Si(110) slab with H atoms on the remaining surface sites, band of the Si-H stretch of SiH bonded to Si (one mode per cell) at the reacting site after the step SiH2CH3* → SiH* + CH4(g) (at two bonded surface atoms (Si-SiH2CH3 and Si-H)), 1.3 nm² surface cell
functional: rev-vdW-DF2
remark: the product may have lower forms
average length of the stretching bonds: 1.539 Å

(0001) surface of β-Si3N4 bearing 6.0 NH2 and 6.0 NH per square nanometer, band of the N-H stretch of hydrogen-bonded NH2 bonded to two Si (2 modes per cell) at the reacting site after the step N-MoF5* + N2H4 → N-MoF4(NHNH2)* + HF (earlier: MoF6 binds at N-H and loses F as HF; one surface proton had also moved), 1.5 nm² surface cell
functional: rev-vdW-DF2
remark: the product may have lower forms
average length of the stretching bonds: 1.054 Å

(101)-oriented alpha-cristobalite SiO2 with 4.9 Q3 Si-OH surface sites per nm², band of the Si-O stretch of O bonded to Hf and Si (mixed with the antisymmetric Hf-O stretch of O bonded to Hf and Si; the lower in wavenumber of 2 such; one mode per cell) at the reacting site after the step Hf-O-H* + SiCl4 → Hf-O-SiCl3* + HCl (earlier: HfCl4 binds at O-H and loses Cl as HCl, then H2O replaces the grafted group's Cl with OH, releasing HCl (three times)), 1.6 nm² surface cell
functional: rev-vdW-DF2
remark: the product may have lower forms
average length of the stretching bonds: 1.617 Å

amorphous HfO2 surface with 6.7 OH groups per nm², band of the antisymmetric Hf-O stretch of OH bonded to two Hf (one mode per cell), 1.2 nm² surface cell
functional: r²SCAN+rVV10
remark: one small patch, and a learned potential made the glass
average length of the stretching bonds: 2.069 Å
Cartesian interatomic force constant along the bond: 8.1 eV/Å²

hydroxylated α-Al2O3(0001) slab bearing 15.3 bridging OH per square nanometer of surface, band of the Al-O stretch of OH bonded to two Al (mixed with the motion of the slab's own bonds; one mode per cell) at the reacting site after the step O-H* + SiCl4 → O-SiCl3* + HCl, 1.4 nm² surface cell
functional: r²SCAN+rVV10
remark: the product may have lower forms
average length of the stretching bonds: 1.806 Å
Cartesian interatomic force constant along the bond: 11.5 eV/Å²